First-principles data

When a surface Ru atom (bonded to 3 H and 9 Ru, and to N of the adsorbate; 0.1 Å above the adsorbate-free surface's top heavy atom) beside intact adsorbed N2H4 on H/Ru(0001) (1 ML, fcc hollow) (surface concentration Γ = 0.99 nm⁻²) is calculated with RPBE ΔSCF on r2SCAN+rVV10 geometries, the core-level Ru 3d5/2 binding energy (from the Fermi level, calibrated to one measured line) is 279.98 eV and the core-level Ru 3d5/2 binding-energy shift (relative to the substrate's own line) is -0.02 eV.